Computed values

At the r2SCAN+rVV10 with HSE06 band edges level, the orthorhombic SiS2 (010)/orthorhombic Sb2Se3 (100) heterojunction shows a ΔEv (SiS2 relative to Sb2Se3) of -1.50 eV and a ΔEc (SiS2 relative to Sb2Se3) of 1.03 eV. According to r2SCAN, the interface between PtIn2 and AlGaAs2 (001) has an energy per unit interface area of 0.90 J m-2. At the r2SCAN with HSE06 band edges level, the interface between CaAg and Si (110) (remark: this method failed its lab check) shows a barrier height ΦBn of 0.57 eV and a barrier height ΦBp of 0.55 eV. According to r2SCAN+rVV10 with HSE06 band edges, P63/mmc TaS2(0001) on P4/ncc Sr3SiO5(101) (remark: this method failed a lab check: a barrier's change between two metals on one substrate) has a barrier height ΦBn of 3.92 eV and a barrier height ΦBp of 1.70 eV. According to r2SCAN, the interface between Zr2Si and GaN (000-1) has an energy per unit interface area of -1.85 J m-2. According to r2SCAN+rVV10, Fm-3m HfN(100) on I4/mmm Th2N2Te(101) has a shortest interatomic distance across the interface of 2.10 angstrom and an interfacial dipole energy of 0.72 eV. At the r2SCAN+rVV10 level, the Mo2C (101) (ζ-Fe2N structure)–Co (0001) interface shows an equilibrium interfacial distance d0 of 1.69 angstrom. At the r2SCAN level, the interface between TiB2 and Ge (111) shows an energy per unit interface area of 1.82 J m-2.